Calculated properties

When electrons in monoclinic Sn$_2$Zn$_2$Sb$_3$As in C2, No. 5 is calculated with r2SCAN with spin–orbit coupling (remark: The undoped crystal's own electrons and holes change the coefficient by 10 μV/K or more up to 10¹⁸ per cm³ at 300 K, up to 10¹⁹ at 600 K and up to 10¹⁹ at 900 K, and the second set's often at heavier doping and lower temperature too. Those values hang on the gap, and on giving electrons and holes the same relaxation time. r2SCAN usually makes a gap too narrow. HSE06 gives these bands a gap of 0.35 eV), the highest power factor over relaxation time (300 K) is 5.4 ×10¹⁰ W/(m K² s), the highest power factor over relaxation time (600 K) is 22 ×10¹⁰ W/(m K² s) and the highest power factor over relaxation time (900 K) is 46 ×10¹⁰ W/(m K² s).

We ran r2SCAN with spin–orbit coupling on holes in α-AlCaF$_5$ (remark: The holes are so heavy that they may hop rather than move in bands, which the calculation assumes) and found that its highest power factor over relaxation time (300 K) is 9.7 ×10¹⁰ W/(m K² s), its highest power factor over relaxation time (600 K) is 12 ×10¹⁰ W/(m K² s) and its highest power factor over relaxation time (900 K) is 12 ×10¹⁰ W/(m K² s).

We ran r²SCAN on Ca4CeN4 in C2/m and found that its mean phonon frequency (Ca) is 217 cm-1, its mean phonon frequency (Ce) is 143 cm-1 and its mean phonon frequency (N) is 340 cm-1.

We ran r²SCAN on rhombohedral Pd$_3$Ca$_2$Ge in R$\bar{3}$m, No. 166 and found that its resistivity at 300 K (a) is 18 μΩ cm and its resistivity at 300 K (c) is 9.0 μΩ cm.

We ran r²SCAN on orthorhombic Na$_2$KBO$_3$ in Pmmn, No. 59 and found that its vibrational free energy (50 K) is 73 meV/atom, its vibrational free energy (100 K) is 71 meV/atom, its vibrational free energy (200 K) is 60 meV/atom, its vibrational free energy (298 K) is 41 meV/atom, its vibrational free energy (600 K) is -53 meV/atom and its vibrational free energy (1000 K) is -230 meV/atom.

We ran r²SCAN on monoclinic GeSiON$_2$ in Cm, No. 8 (remark: signs depend on the cell's orientation) and found that its piezoelectric strain coefficient (d11) is -0.7 pC/N, its piezoelectric strain coefficient (d12) is 0.8 pC/N, its piezoelectric strain coefficient (d13) is -0.3 pC/N, its piezoelectric strain coefficient (d15) is -1.1 pC/N, its piezoelectric strain coefficient (d24) is -4.3 pC/N and its piezoelectric strain coefficient (d26) is 2.3 pC/N.

When wurtzite MgTe is calculated with r2SCAN+rVV10 (remark: without LO-TO splitting), the highest zone-center phonon is 269 cm-1.

We ran r2SCAN with spin–orbit coupling on holes in trigonal MgBa$_2$H$_6$ in P$\bar{3}$m1, No. 164 and found that its Seebeck coefficient at 300 K (doping 1e+18 per cm³) is 667 μV/K, its Seebeck coefficient at 300 K (doping 1e+19 per cm³) is 469 μV/K, its Seebeck coefficient at 300 K (doping 1e+20 per cm³) is 273 μV/K and its Seebeck coefficient at 300 K (doping 1e+21 per cm³) is 90 μV/K.

We ran HSE06 with spin–orbit coupling on electrons in cubic Be$_5$Pt in F$\bar{4}$3m, No. 216 and found that its Seebeck coefficient at 900 K (doping 1e+18 per cm³) is 124 μV/K, its Seebeck coefficient at 900 K (doping 1e+19 per cm³) is 91 μV/K, its Seebeck coefficient at 900 K (doping 1e+20 per cm³) is -182 μV/K and its Seebeck coefficient at 900 K (doping 1e+21 per cm³) is -167 μV/K.

When monoclinic Zn$_2$MnP$_2$O$_8$ in P2$_1$/c, No. 14 is calculated with r2SCAN+U, the vibrational free energy (50 K) is 84 meV/atom, the vibrational free energy (100 K) is 82 meV/atom, the vibrational free energy (200 K) is 73 meV/atom, the vibrational free energy (298 K) is 57 meV/atom, the vibrational free energy (600 K) is -25 meV/atom and the vibrational free energy (1000 K) is -186 meV/atom.

When rhombohedral PdCaF$_6$ in R$\bar{3}$, No. 148 (300 K) is calculated with r²SCAN, the median free path (heat carriers) is 11 nm, the median speed (heat carriers) is 2.7 km/s and the median lifetime (heat carriers) is 5.0 ps.

When trigonal Au$_3$CsSe$_2$ in P$\bar{3}$m1, No. 164 is calculated with r2SCAN+rVV10 (remark: without LO-TO splitting), the highest zone-center phonon is 243 cm-1.

When holes in AgCSO3F3 in R-3 is calculated with HSE06 with spin–orbit coupling, the Seebeck coefficient at 300 K (doping 1e+18 per cm³) is 681 μV/K, the Seebeck coefficient at 300 K (doping 1e+19 per cm³) is 482 μV/K, the Seebeck coefficient at 300 K (doping 1e+20 per cm³) is 285 μV/K and the Seebeck coefficient at 300 K (doping 1e+21 per cm³) is 98 μV/K.

We ran r²SCAN on high-temperature monoclinic BiPO$_4$ and found that its hole Frohlich coupling is 3.53, its hole polaron binding is 195 meV, its hole polaron mass is 2.5 m_e and its mean longitudinal polar phonon is 52 meV.

When ErFeO3 in Pnma (at 300 K) is calculated with r2SCAN+U, the frequency below which heat is carried in 100 nm grains (50%) is 76 cm-1 and the frequency below which heat is carried in 100 nm grains (90%) is 302 cm-1.

We ran r²SCAN on rhombohedral Nb$_3$LaSr$_3$O$_{12}$ in R3, No. 146 and found that its strongest infrared line is 214 cm-1, its strongest infrared line's intensity is 3216 km/mol, its total infrared intensity is 23441 km/mol and its highest polar longitudinal frequency is 841 cm-1.

When hexagonal Gd$_3$WO$_9$B in P6$_3$, No. 173 is calculated with r²SCAN, the mean on site force constant (Gd) is 207 N/m, the mean on site force constant (W) is 673 N/m, the mean on site force constant (B) is 642 N/m and the mean on site force constant (O) is 251 N/m.

When monoclinic BaCaBO$_3$F in Cm, No. 8 is calculated with r²SCAN (remark: signs depend on the cell's orientation), the second-harmonic coefficient (d32) is -0.95 pm/V, the second-harmonic coefficient (d31) is 0.94 pm/V, the second-harmonic coefficient (d11) is 0.22 pm/V, the second-harmonic coefficient (d13) is -0.14 pm/V, the second-harmonic coefficient (d12) is -0.13 pm/V and the second-harmonic coefficient (d33) is 0.04 pm/V.

When orthorhombic Ge$_2$S$_3$ in Pnma, No. 62 is calculated with r2SCAN with spin–orbit coupling (remark: The undoped crystal's own electrons and holes change the coefficient by 10 μV/K or more up to 10¹⁹ per cm³ at 600 K and up to 10¹⁹ at 900 K, and the second set's often at heavier doping and lower temperature too. Those values, of which some even have their sign reversed, hang on the gap, and on giving electrons and holes the same relaxation time. r2SCAN usually makes a gap too narrow. HSE06 gives these bands a gap of 0.99 eV), the undoped Seebeck coefficient with scattering by density of states (300 K) is 435 μV/K, the undoped Seebeck coefficient with scattering by density of states (600 K) is 144 μV/K and the undoped Seebeck coefficient with scattering by density of states (900 K) is 62 μV/K.

When trigonal Mg$_2$SrSb$_2$ in P$\bar{3}$m1, No. 164 is calculated with HSE06 with spin–orbit coupling, the undoped Seebeck coefficient (a, 600 K) is -410 μV/K, the undoped Seebeck coefficient (a, 900 K) is -333 μV/K, the undoped Seebeck coefficient (c, 600 K) is 641 μV/K and the undoped Seebeck coefficient (c, 900 K) is 426 μV/K.

When tetragonal CdAs$_2$ in I4$_1$22, No. 98 is calculated with r2SCAN+rVV10, the mean linear thermal expansion (1000 K) is 8.6 ppm/K and the mean linear thermal expansion (1300 K) is 8.6 ppm/K.

We ran HSE06 with spin–orbit coupling on electrons in orthorhombic AgYSrSeS$_2$ in Cmcm, No. 63 and found that its Seebeck coefficient at 900 K (doping 1e+18 per cm³) is -627 μV/K, its Seebeck coefficient at 900 K (doping 1e+19 per cm³) is -430 μV/K, its Seebeck coefficient at 900 K (doping 1e+20 per cm³) is -238 μV/K and its Seebeck coefficient at 900 K (doping 1e+21 per cm³) is -88 μV/K.

We ran r²SCAN on trigonal Li$_2$SiF$_6$ in P321, No. 150 (remark: signs depend on the cell's orientation) and found that its ions' part of the Pockels coefficient (r11) is 0.12 pm/V and its ions' part of the Pockels coefficient (r41) is -0.01 pm/V.

When orthorhombic CdLi$_2$SiO$_4$ in Pmn2$_1$, No. 31 (300 K) is calculated with r²SCAN, the median free path (heat carriers) is 72 nm, the median speed (heat carriers) is 2.6 km/s and the median lifetime (heat carriers) is 22 ps.